We ran r2SCAN+rVV10 on tetragonal RuNiIr in I4mm, No. 107 (cell parameters taken from RuNiCu) and found that its ρλ figure of merit for basal-plane transport is 4.000 10⁻¹⁶ Ω m² and its ρ0 × λ (∥ c) is 5.308 10⁻¹⁶ Ω m².
We ran r²SCAN on rhombohedral Sc₂SbS in R3̄m, No. 166 and found that its ρλ figure of merit for basal-plane transport is 14.62 10⁻¹⁶ Ω m² and its ρ0 × λ (∥ c) is 27.28 10⁻¹⁶ Ω m².
When tetragonal YIr₂B₂C in I4/mmm, No. 139 is calculated with PBEsol, the ρλ figure of merit for basal-plane transport is 11.44 10⁻¹⁶ Ω m², the ρ0 × λ (∥ c) is 14.38 10⁻¹⁶ Ω m², the νH is 0.376, the longitudinal acoustic velocity (polycrystalline average) is 5.406 km s⁻¹, the polycrystalline transverse sound velocity is 2.411 km s⁻¹ and the Debye characteristic temperature from elastic data is 350.5 K.
We ran r2SCAN+rVV10 on tetragonal TiNbNi in I4mm, No. 107 and found that its ρλ figure of merit for basal-plane transport is 11.71 10⁻¹⁶ Ω m² and its ρ0 × λ (∥ c) is 13.67 10⁻¹⁶ Ω m².
We ran PBEsol on tetragonal Ti₃Zn in I4/mmm, No. 139 and found that its ρλ figure of merit for basal-plane transport is 15.87 10⁻¹⁶ Ω m² and its ρ0 × λ (∥ c) is 21.20 10⁻¹⁶ Ω m².
When tetragonal BaMgAu₂Ga in I4̄m2, No. 119 is calculated with PBEsol, the ρλ figure of merit for basal-plane transport is 12.22 10⁻¹⁶ Ω m², the ρ0 × λ (∥ c) is 24.92 10⁻¹⁶ Ω m², the νH is 0.367, the longitudinal acoustic velocity (polycrystalline average) is 3.095 km s⁻¹, the polycrystalline transverse sound velocity is 1.420 km s⁻¹ and the Debye characteristic temperature from elastic data is 166.8 K.
We ran MS-PBEl on bcc Ta (under uniaxial strain of +2.4% in the [111] direction) and found that its ρλ figure of merit for basal-plane transport is 4.176 10⁻¹⁶ Ω m², its ρ0 × λ (∥ c) is 4.067 10⁻¹⁶ Ω m², its strain-induced change in total energy is 5.265 meV per atom and its longitudinal stress in uniaxial tension (+) or compression (−) is 4.228 GPa.
When rhombohedral VMo₄ in R3̄m, No. 166 is calculated with PBEsol, the ρλ figure of merit for basal-plane transport is 7.313 10⁻¹⁶ Ω m², the ρ0 × λ (∥ c) is 6.918 10⁻¹⁶ Ω m², the νH is 0.302, the longitudinal acoustic velocity (polycrystalline average) is 6.630 km s⁻¹, the polycrystalline transverse sound velocity is 3.530 km s⁻¹ and the Debye characteristic temperature from elastic data is 477.9 K.